Simulation summary

Within B3LYP, Sr substituting for Y (site 2 of 4) in Y4Sc3InN8 (Imm2) (1 in 8) (remark: doubtful: the cells may differ in a second way, such as a distortion that only some of them made, so their differences needn't come from the stated change) is found to have a calculated widest DOS gap near the Fermi level EF of 1.251 eV and a calculated E_LUMO − E_HOMO of 0.000 eV.
Within DFT (PBEsol), Ta₂VN₃ (#155) is found to have a ΔEf of -1.32 eV atom⁻¹.
The (001) surface of GaP (P42/mnm) (7.7 Å film) was studied in PET-OMat-S (machine-learned potential), where its E_surf equals 0.67 J m⁻². In the lab, GaP (F-43m) shows a surface energy of 2 J/m² (single crystal, (111) face, indentation bend fracture).
ordered Sr₄Te₂.₅Se₀.₅ (#12) was studied in PET-OMAD-S (machine-learned potential), where its Hill shear modulus equals 15.54 GPa, its VRH Young's modulus equals 39.02 GPa, its maximum zone-centre phonon frequency ω_max of the modelled cell equals 154.5 cm-1, its ΔE_mix vs. R-3m Sr₄Te₃ and R-3m Sr₄Se₃ equals 6.832 meV per atom, its Voigt-Reuss-Hill Poisson ratio ν_VRH equals 0.255 and its vL (polycrystal) equals 3.305 km/s.
InGa3P2Sb2 (P-4m2) was studied in r2SCAN meta-GGA, where its calculated bandgap energy equals 0.38 eV.
The Va_Zr (q = 0) defect (site 1 of 3) in ordered Hf₀.₅Zr₁.₅TaN₃ (#8) (calculated in a cell of 36 atoms) was studied in DFT (PBEsol), where its mean density of states in a window of roughly ±0.4 eV centred on EF equals 0.275 states/eV per atom.
A neutral Y vacancy in YAuBi2 (P4/mmm) (32-atom cell, from the pure elements) was studied in r2SCAN meta-GGA, where its defect formation enthalpy ΔHf equals 2.08 eV.
Within HSE06 hybrid DFT, Ba₂Ca₂Ag₄Te₃SF₄ (#107) is found to have a ΔE_mix vs. P4mm BaCaAg₂Te₂F₂ and P4mm BaCaAg₂S₂F₂ of 19.70 meV per atom.